Within PET-OMAD-S (machine-learned potential), a neutral Ge vacancy (site 3 of 4) in Sn3Ge4Si5 [Cm] (24-atom cell, from the pure elements) is found to have a formation energy of 1.7 eV. The C_i^{0} defect in Mg5Y [#155] (24-atom cell, Mg-rich) was studied in SevenNet-0 (machine-learned potential), where its formation energy equals 0.6 eV. Within HSE, a neutral O vacancy (site 1 of 4) in Mg7ZnO8 [P4/mmm] (32-atom cell, from the pure elements) (remark: doubtful: it includes the strain energy of another functional's geometry) is found to have a formation energy of 6.4 eV. The V_Zn^{0} defect (site 4 of 4) in Ta3MoZn8 [#156] (36-atom cell, from the pure elements) was studied in PET-MAD-S 1.6 (machine-learned potential), where its formation energy equals 1.5 eV. Within PET-MAD-S 1.6 (machine-learned potential), a neutral Mg vacancy in Mg2Ir2Si [P4/mbm] (40-atom cell, from the pure elements) is found to have a formation energy of 2.0 eV. Within GGA-PBEsol, the C_i^{0} defect in Hf5Al2N3 [#166] (40-atom cell, from the pure elements) is found to have a formation energy of 1.0 eV. The V_Hg^{0} defect in MgHgS2 [#122] (40-atom cell, from the pure elements) was studied in r²SCAN, where its formation energy equals 3.6 eV. Within optPBE-vdW, the V_Cu^{0} defect in Pt9Cu2Ga [#123] (48-atom cell, from the pure elements) (remark: doubtful: it includes the strain energy of another functional's geometry) is found to have a formation energy of 0.8 eV. Within GGA-PBEsol, a neutral Cl-on-Pd antisite in PdSe6Cl2 [P21/c] (36-atom cell, from the pure elements) (remark: doubtful: it includes the strain energy of another functional's geometry) is found to have a formation energy of 1.5 eV. The Zn_Mg^{0} defect in MgZn2O3 [#164] (48-atom cell, from the pure elements) was studied in r²SCAN, where its formation energy equals 2.9 eV. A neutral Zn-on-Mg antisite in MgPd5Zn2 [I4/mmm] (32-atom cell, from the pure elements) was studied in PET-OMAD-S (machine-learned potential), where its formation energy equals 0.6 eV. Within GGA-PBEsol, the Cu_Au^{0} defect (site 1 of 3) in Sr2Au4CuSi3 [#115] (30-atom cell, from the pure elements) is found to have a formation energy of 0.5 eV. A neutral Pt vacancy (site 3 of 4) in Nb2Pt9Al [P4/mmm] (24-atom cell, from the pure elements) was studied in r2SCAN+SOC (remark: doubtful: it includes the strain energy of another functional's geometry), where its formation energy equals 1.9 eV. Within DFT-LDA, the Cu_Y^{0} defect (18-fold site) in Y2Pt5Cu5 [#47] (24-atom cell, from the pure elements) (remark: doubtful: it includes the strain energy of another functional's geometry) is found to have a formation energy of 5.3 eV. Within HSE, the Ba_i^{0} defect in CsBaIrH6 [#216] (72-atom cell, from the pure elements) (remark: doubtful: it includes the strain energy of another functional's geometry) is found to have a formation energy of 2.8 eV. Within SevenNet-0 (machine-learned potential), the V_Ni^{0} defect (site 3 of 3) in Fe2CoNi5 [#55] (32-atom cell, from the pure elements) is found to have a formation energy of 1.2 eV. Within DFT-LDA, the v_Se^{0} defect (site 3 of 3) in a sheet of V2Se3 (30-atom cell, V-rich) (remark: doubtful: it includes the strain energy of another functional's geometry) is found to have a formation energy of 1.0 eV. Within optB88-vdW, the v_Hf^{0} defect in HfZrV4 [#216] (24-atom cell, from the pure elements) (remark: doubtful: it includes the strain energy of another functional's geometry) is found to have a formation energy of 3.1 eV. Within HSE, the V_Sb^{0} defect in a sheet of SbSe2 (48-atom cell, Se-rich) (remark: doubtful: it includes the strain energy of another functional's geometry) is found to have a formation energy of 1.2 eV. The P_Al^{0} defect (site 2 of 2) in Ga6Al2P5Sb3 [#160] (48-atom cell, from the pure elements) was studied in HSE (remark: doubtful: it includes the strain energy of another functional's geometry), where its formation energy equals 2.3 eV. A neutral Fe vacancy in Zr2FeSi2 [C2/m] (30-atom cell, from the pure elements) was studied in r²SCAN, where its formation energy equals 1.2 eV. Within r2SCAN+D3(BJ), the Li_i^{0} defect in tellurium tetrabromide (TeBr4) [#2] (30-atom cell, Br-rich) (remark: doubtful: it includes the strain energy of another functional's geometry) is found to have a formation energy of -2.3 eV. Within HSE, the Pt_i^{0} defect in HfPtGe [#62] (24-atom cell, from the pure elements) (remark: doubtful: it includes the strain energy of another functional's geometry) is found to have a formation energy of 4.4 eV. The V_Ta^{0} defect in gallium tantalate (GaTaO4) [#30] (24-atom cell, from the pure elements) was studied in MACE-MPA-0 (machine-learned potential), where its formation energy equals 16.7 eV.